methylated a-SiO2 representing SiOCH, with surface densities of 2.8 nm⁻² for Si-CH3 and 1.4 nm⁻² for OH, reaction C3H9Si* + HNMe2 → C5H15NSi + H* (HNMe2 = dimethylamine) at a full inhibitor layer of (dimethylamino)trimethylsilane (bound by SiMe3(NMe2) + H* → SiC3H9* + C2H7N; 0.7 per nm²), 1.45 nm² cell, gas at 10 Pa by transition-state theory on ωB97M-V//r2SCAN+rVV10 (remark: r2SCAN+rVV10 missed its lab check on layers' densities and losses; one patch of a glass that a learned potential made; the slab may have a lower form) → E_a for desorption of the gaseous product (Arrhenius, 250 °C) 0.66 eV, base-10 logarithm of the product desorption rate constant in s⁻¹ at 250 °C 11.8
aminated (001) surface of monoclinic HfO2 with bridging NH2 and OH densities of 3.8 and 3.8 nm⁻², respectively, reaction O-H* + MoF6 → O-MoF5* + HF, 1.06 nm² cell, gas at 10 Pa by transition-state theory on r2SCAN+rVV10 (remark: not checked against measurements; the slab has a lower form) → E_a for desorption of the gaseous product (Arrhenius, 250 °C) 0.72 eV, log10 of the product desorption prefactor in s⁻¹ (250 °C) 16.4, base-10 logarithm of the product desorption rate constant in s⁻¹ at 250 °C 9.5
amorphous Si3N4 with 4.3 NH2 and 4.3 NH per 100 Å² of surface, reaction Ru(tmm)(CO)3 → Ru(tmm)(CO)2* + CO (Ru(tmm)(CO)3 = tricarbonyl(trimethylenemethane)ruthenium) at a full inhibitor layer of phenol (bound by phenol → C6H5O* + H*; 1.7 per nm²), less one molecule per cell,, 1.16 nm² cell, gas at 10 Pa by transition-state theory on ωB97M-V//r2SCAN+rVV10 (remark: not checked against measurements; its edge-sharing tetrahedra may be unusually reactive; one patch of a glass that a learned potential made; the slab has a lower form; with estimated vibrations) → E_a for desorption of the gaseous product (Arrhenius, 250 °C) 0.16 eV, base-10 logarithm of the product desorption rate constant in s⁻¹ at 250 °C 12.7